{"formula": "NbCu2", "sg": "Immm", "xc": "r2SCAN", "D_calc [g cm⁻³]": 8.863, "average distance from each atom to its closest neighbor [Å]": 2.610, "unit cell dimension a [Å]": 2.634, "unit-cell parameter b [Å]": 3.956, "cell length c [Å]": 7.913, "average distance from the Cu site to its 12 nearest neighbors [Å]": 2.688}
{"formula": "GdAgS2", "sg": "I41md", "xc": "PBEsol", "D_calc [g cm⁻³]": 6.371, "average distance from each atom to its closest neighbor [Å]": 2.661, "unit cell dimension a [Å]": 5.383, "cell length c [Å]": 11.85, "average distance from the Gd site to its 6 nearest neighbors [Å]": 2.716}
{"formula": "ZnF2", "sg": "Fm-3m", "xc": "PBEsol", "D_calc [g cm⁻³]": 5.522, "average distance from each atom to its closest neighbor [Å]": 2.161, "unit cell dimension a [Å]": 4.991, "average distance from the Zn site to its 8 nearest neighbors [Å]": 2.161, "expt.": "ZnF2 (phase not stated): density = 4.95 g/cm³ (tetragonal)"}
{"formula": "Zn4SSe2Te", "sg": "P-4m2", "xc": "PBEsol", "D_calc [g cm⁻³]": 5.255, "average distance from each atom to its closest neighbor [Å]": 2.434, "unit cell dimension a [Å]": 4.027, "cell length c [Å]": 11.29, "average distance from the Zn site to its 4 nearest neighbors [Å]": 2.461}
{"formula": "TaW3S7Te", "sg": "P3m1", "xc": "r2SCAN+D3(BJ)", "D_calc [g cm⁻³]": 7.843, "average distance from each atom to its closest neighbor [Å]": 2.448, "unit cell dimension a [Å]": 3.247, "cell length c [Å]": 25.14, "average distance from the Ta site to its 6 nearest neighbors [Å]": 2.448}
{"formula": "Nb3Ru4Ge4", "sg": "Immm", "xc": "r2SCAN", "D_calc [g cm⁻³]": 9.403, "average distance from each atom to its closest neighbor [Å]": 2.502, "unit cell dimension a [Å]": 3.883, "unit-cell parameter b [Å]": 6.844, "cell length c [Å]": 12.94, "average distance from the Ru site to its 10 nearest neighbors [Å]": 2.693}
{"formula": "AgSnGaF6", "sg": "P3", "xc": "rev-vdW-DF2", "D_calc [g cm⁻³]": 5.537, "average distance from each atom to its closest neighbor [Å]": 2.047, "unit cell dimension a [Å]": 5.641, "cell length c [Å]": 4.464, "average distance from the Ag site to its 9 nearest neighbors [Å]": 2.728}
{"formula": "Lu3AlO", "sg": "Pm-3m", "xc": "PBEsol", "D_calc [g cm⁻³]": 10.00, "average distance from each atom to its closest neighbor [Å]": 2.464, "unit cell dimension a [Å]": 4.551, "average distance from the Lu site to its 2 nearest neighbors [Å]": 2.276}
{"formula": "BaNdV2O5", "sg": "P4/mmm", "xc": "PBEsol", "D_calc [g cm⁻³]": 7.025, "average distance from each atom to its closest neighbor [Å]": 2.094, "unit cell dimension a [Å]": 3.871, "cell length c [Å]": 7.312, "average distance from the V site to its 5 nearest neighbors [Å]": 1.948}
{"formula": "rutile-type ZrO2", "sg": "P42/mnm", "xc": "HSE06", "D_calc [g cm⁻³]": 5.340, "average distance from each atom to its closest neighbor [Å]": 2.101, "unit cell dimension a [Å]": 4.857, "cell length c [Å]": 3.249, "smallest separation between any zirconium atom and another atom [Å]": 2.101, "expt.": "ZrO2 (phase not stated): density = 6.1 g/cm³ (ceramic, approximate value)"}
{"formula": "Ta4V5", "sg": "P-3m1", "xc": "PBEsol", "D_calc [g cm⁻³]": 11.97, "average distance from each atom to its closest neighbor [Å]": 2.628, "unit cell dimension a [Å]": 4.402, "cell length c [Å]": 8.091, "average distance from the V site to its 8 nearest neighbors [Å]": 2.685}
{"formula": "Ba3SrAu2O", "sg": "Cmme", "xc": "PBEsol", "D_calc [g cm⁻³]": 7.043, "average distance from each atom to its closest neighbor [Å]": 2.842, "unit cell dimension a [Å]": 7.151, "unit-cell parameter b [Å]": 16.69, "cell length c [Å]": 7.188}
{"formula": "AlB4As3P2", "sg": "Fmm2", "xc": "r2SCAN+rVV10", "D_calc [g cm⁻³]": 3.005, "average distance from each atom to its closest neighbor [Å]": 1.927, "unit cell dimension a [Å]": 3.390, "unit-cell parameter b [Å]": 7.729, "cell length c [Å]": 30.11, "mean first-shell distance ⟨R⟩ for the As site [Å]": 1.953}
{"formula": "Ti3PtS8", "sg": "P-3m1", "xc": "r2SCAN+D3(BJ)", "D_calc [g cm⁻³]": 4.306, "average distance from each atom to its closest neighbor [Å]": 2.411, "unit cell dimension a [Å]": 3.444, "cell length c [Å]": 22.35, "average distance from the Ti site to its 6 nearest neighbors [Å]": 2.426}
{"formula": "TaMnGaC", "sg": "P-6m2", "xc": "PBEsol", "D_calc [g cm⁻³]": 10.60, "average distance from each atom to its closest neighbor [Å]": 2.186, "unit cell dimension a [Å]": 3.026, "cell length c [Å]": 12.55, "average distance from the Ta site to its 3 nearest neighbors [Å]": 2.190}
{"formula": "ScInSe2", "sg": "P-3m1", "xc": "r2SCAN", "D_calc [g cm⁻³]": 5.077, "average distance from each atom to its closest neighbor [Å]": 2.868, "unit cell dimension a [Å]": 3.911, "cell length c [Å]": 7.844, "average distance from the Se site to its 3 nearest neighbors [Å]": 2.727}
{"formula": "Ti5Ir6Cu", "sg": "Immm", "xc": "r2SCAN", "D_calc [g cm⁻³]": 13.82, "average distance from each atom to its closest neighbor [Å]": 2.620, "unit cell dimension a [Å]": 4.131, "unit-cell parameter b [Å]": 6.852, "cell length c [Å]": 12.36, "mean first-shell distance ⟨R⟩ for the Ir site [Å]": 2.838}
{"formula": "ZrPt6Ag", "sg": "Amm2", "xc": "r2SCAN", "D_calc [g cm⁻³]": 17.77, "average distance from each atom to its closest neighbor [Å]": 2.799, "unit cell dimension a [Å]": 7.975, "unit-cell parameter b [Å]": 5.669, "cell length c [Å]": 16.99}
{"formula": "In5GaAlN7", "sg": "R3m", "xc": "r2SCAN", "D_calc [g cm⁻³]": 7.882, "average distance from each atom to its closest neighbor [Å]": 2.239, "unit cell dimension a [Å]": 3.191, "cell length c [Å]": 55.10, "average distance from the N site to its 6 nearest neighbors [Å]": 2.264}
{"formula": "CoAg2Cu3", "sg": "P3m1", "xc": "r2SCAN", "D_calc [g cm⁻³]": 9.491, "average distance from each atom to its closest neighbor [Å]": 2.572, "unit cell dimension a [Å]": 2.674, "cell length c [Å]": 13.14, "average distance from the Co site to its 12 nearest neighbors [Å]": 2.663}
{"formula": "InAl4P4As", "sg": "R3m", "xc": "HSE06", "D_calc [g cm⁻³]": 3.195, "average distance from each atom to its closest neighbor [Å]": 2.391, "unit cell dimension a [Å]": 3.955, "cell length c [Å]": 48.52, "average distance from the In site to its 4 nearest neighbors [Å]": 2.501}
{"formula": "TaVAl6", "sg": "Cmmm", "xc": "r2SCAN", "D_calc [g cm⁻³]": 5.428, "average distance from each atom to its closest neighbor [Å]": 2.661, "unit cell dimension a [Å]": 5.365, "unit-cell parameter b [Å]": 16.08, "cell length c [Å]": 8.380}
{"formula": "TiMnCoGa", "sg": "F-43m", "case": "-0.8% biaxial strain in the (001) plane", "xc": "PBEsol", "D_calc [g cm⁻³]": 8.024, "average distance from each atom to its closest neighbor [Å]": 2.496, "shortest Mn–neighbor distance in the first coordination shell [Å]": 2.496, "maximum first-shell Mn–neighbour separation r_max [Å]": 2.496, "εzz (z normal to the (001) plane) [%]": 0.846}
{"formula": "Cr4Sn", "sg": "I4/m", "xc": "r2SCAN", "D_calc [g cm⁻³]": 8.355, "average distance from each atom to its closest neighbor [Å]": 2.508, "unit cell dimension a [Å]": 6.597, "cell length c [Å]": 2.984, "average distance from the Sn site to its 14 nearest neighbors [Å]": 2.770}
{"formula": "SO2", "sg": "I41/amd", "xc": "r2SCAN+D3(BJ)", "D_calc [g cm⁻³]": 3.300, "average distance from each atom to its closest neighbor [Å]": 1.877, "unit cell dimension a [Å]": 3.884, "cell length c [Å]": 8.548, "smallest separation between any sulfur atom and another atom [Å]": 1.877, "expt.": "SO2 (phase not stated): density = 1.928 g/cm³ (82 K)"}
{"formula": "Nb3CrC2N2", "sg": "P3m1", "case": "opposite spins on successive (10-10) layers", "xc": "PBEsol", "D_calc [g cm⁻³]": 7.886, "average distance from each atom to its closest neighbor [Å]": 2.129}
{"formula": "Ba2Ni2Al", "sg": "Immm", "xc": "r2SCAN", "D_calc [g cm⁻³]": 5.260, "average distance from each atom to its closest neighbor [Å]": 2.760, "unit cell dimension a [Å]": 4.233, "unit-cell parameter b [Å]": 6.316, "average distance from the Ba site to its 15 nearest neighbors [Å]": 3.664}
{"formula": "MgNbCo4Ga2", "sg": "P4/mmm", "xc": "r2SCAN", "D_calc [g cm⁻³]": 8.157, "average distance from each atom to its closest neighbor [Å]": 2.529, "unit cell dimension a [Å]": 4.168, "cell length c [Å]": 5.770, "average distance from the Nb site to its 8 nearest neighbors [Å]": 2.524}
{"formula": "Cu2ZnGeTe3Se", "sg": "P1", "case": "P1 order with 42% unlike pairs", "xc": "r2SCAN", "D_calc [g cm⁻³]": 5.845, "average distance from each atom to its closest neighbor [Å]": 2.491, "unit cell dimension a [Å]": 7.213, "unit-cell parameter b [Å]": 7.233, "cell length c [Å]": 8.378}
{"formula": "Co4CuRuAl2", "sg": "Cmmm", "xc": "PBEsol", "D_calc [g cm⁻³]": 8.247, "average distance from each atom to its closest neighbor [Å]": 2.509, "unit cell dimension a [Å]": 5.159, "unit-cell parameter b [Å]": 6.918, "cell length c [Å]": 5.126, "average distance from the Ru site to its 12 nearest neighbors [Å]": 2.531}
{"formula": "TaRu2Al5", "sg": "I4/mmm", "xc": "r2SCAN", "D_calc [g cm⁻³]": 7.258, "average distance from each atom to its closest neighbor [Å]": 2.557, "unit cell dimension a [Å]": 4.125, "cell length c [Å]": 13.93, "average distance from the Ru site to its 12 nearest neighbors [Å]": 2.670}
{"formula": "TaP", "sg": "P-6m2", "xc": "r2SCAN", "D_calc [g cm⁻³]": 11.13, "average distance from each atom to its closest neighbor [Å]": 2.533, "unit cell dimension a [Å]": 3.319, "cell length c [Å]": 3.314, "smallest separation between any tantalum atom and another atom [Å]": 2.533, "expt.": "TaP (NbAs type, I41md): density = 10.9 g/cm³"}